At the ωB97M-V//ωB97X-D3(BJ) level, the gas-phase dissociative ionization e⁻ + Ru(CO)3(NCMe) → Ru(CO)2(NCMe)⁺ (rearranged) + CO + 2 e⁻ (NCMe: acetonitrile) (remark: not checked against measurements; far from the other functionals) shows a thermodynamic energy threshold E_thr at 0 K of 7.66 eV. According to ωB97M-V//ωB97X-D3(BJ), the gas-phase dissociative electron attachment e⁻ + Zr(NMe2)3(O2CH) → Zr(NMe2)2(O2CH) + NMe2⁻ (remark: not checked against measurements) has a thermodynamic energy threshold E_thr at 0 K of 3.31 eV. According to B2GP-PLYP-D3(BJ)//ωB97X-D3(BJ), the gas-phase dissociative ionization e⁻ + Ti(NCO)(NMe2)3 → Ti(NCO)(NMe2)2⁺ + NMe2 + 2 e⁻ (remark: not checked against measurements) has a thermodynamic energy threshold E_thr at 0 K of 9.80 eV. According to ωB97M-V//ωB97X-D3(BJ), the gas-phase dissociative ionization e⁻ + NbF5(OMe2) → NbF5 + Me2O⁺ + 2 e⁻ (remark: not checked against measurements) has a thermodynamic energy threshold E_thr at 0 K of 10.75 eV. At the B2GP-PLYP-D3(BJ)//ωB97X-D3(BJ) level, the gas-phase ion-pair formation e⁻ + BMe3(SMe2) → BMe2(SMe2)⁺ + CH3⁻ + e⁻ (remark: not checked against measurements) shows a thermodynamic energy threshold E_thr at 0 K of 8.59 eV. At the r²SCAN-D4//ωB97X-D3(BJ) level, the gas-phase dissociative ionization e⁻ + Ti(SiMe3)(OMe)3 → Ti(OMe)3 + SiMe3⁺ + 2 e⁻ (remark: not checked against measurements) shows a thermodynamic energy threshold E_thr at 0 K of 8.30 eV. At the r²SCAN-D4//ωB97X-D3(BJ) level, the gas-phase dissociative ionization e⁻ + YCp2(SH) → YCp(SH)⁺ + Cp + 2 e⁻ (remark: not checked against measurements) shows a thermodynamic energy threshold E_thr at 0 K of 9.91 eV. According to B2GP-PLYP-D3(BJ)//ωB97X-D3(BJ), the gas-phase dissociative ionization e⁻ + MnCp(CO)2(N2) → MnCp(CO)2⁺ + N2 + 2 e⁻ (remark: this method's mean absolute error is over its lab check's limit; a ground state's spin is unsure) has a thermodynamic energy threshold E_thr at 0 K of 8.85 eV. At the ωB97M-V//ωB97X-D3(BJ) level, the gas-phase dissociative electron attachment e⁻ + Co(CO)(NO)(thf) → Co(CO)(thf) + NO⁻ (thf: tetrahydrofuran) (remark: not checked against measurements; spin-contaminated) shows a thermodynamic energy threshold E_thr at 0 K of 1.54 eV. According to CCSD(T)//ωB97X-D3(BJ), the gas-phase ion-pair formation e⁻ + AlCl2(NEt2) → AlCl(NEt2)⁺ + Cl⁻ + e⁻ (remark: not checked against measurements) has a thermodynamic energy threshold E_thr at 0 K of 8.07 eV. According to ωB97M-V//ωB97X-D3(BJ), the gas-phase dissociative electron attachment e⁻ + Sc(NMe2)2(OH) → Sc(NMe2)(OH)⁻ + NMe2 (remark: not checked against measurements) has a thermodynamic energy threshold E_thr at 0 K of 3.08 eV. At the B2GP-PLYP-D3(BJ)//ωB97X-D3(BJ) level, the gas-phase dissociative electron attachment e⁻ + Mn(EtCp)(OH) → Mn(OH) + EtCp⁻ (remark: not checked against measurements) shows a thermodynamic energy threshold E_thr at 0 K of 1.51 eV.